Simulation summary

Crystal	Symmetry	System	Functional	Result
BaZnO2	P3121	Li on Zn's site	r2SCAN with HSE06 band edges	N_unpaired (q = +1) 0.00; N_unpaired (q = 0) 1; N_unpaired (q = -1) 0.00
C2H4K2N2O5	P21/c	H vacancy	HSE	donor level (+/0) above Ev 0.40 eV; donor level (+/0) below Ec 4.10 eV; acceptor level (0/-) above Ev 2.46 eV; acceptor level (0/-) below Ec 2.04 eV
Bi12TiO20	I23	Al on Ti's site	r2SCAN with HSE06 band edges	acceptor level (0/-) above Ev 0.51 eV; acceptor level (0/-) below Ec 3.02 eV
hexagonal W3Te2Se4	P-6m2, no. 187	V_W center, Wyckoff 1a (0, 0, 0), at the chemical potential limit that most favors the defect	r2SCAN+rVV10 with HSE06 band edges	formation energy (EF = Eg/2) 2.05 eV